Simulation summary

Crystal; Space group; Case; Theory; Result
Ba1 Li1 Pb11; C2/m; nonmagnetic calculation; r2SCAN+rVV10; calculated band gap 0.00 eV
Li3YPt2; C2/m; -; r²SCAN; magnetic moment 0.00 μB/atom
ScHf5N4; C2/m; interstitial F; r²SCAN; "volume that one added F atom takes up 3.3 Å³; change of the cell's net moment with one F atom added 0.00 μB"
Nowotny–Juza LiMgAs; -; (110) face, sites: 1; RPA, on RPBE's structures; adsorption energy of CO in the RPA -0.20 eV
Fe6CoGe; R-3m; (0001) surface; r²SCAN; adsorption energy of O by r2SCAN -0.618 eV
Pt1 Sb1 Si1; Pbca; -; HSE06; calculated least direct gap 0.59 eV
Ir3 O8 Sr2; R-3m; -; r²SCAN; magnetic moment 0.07 μB/atom
O12 Tl6 W1; R-3; -; HSE06 with spin-orbit coupling where it matters, at 300 K; density-of-states mass of the electrons in HSE06 0.19 mₑ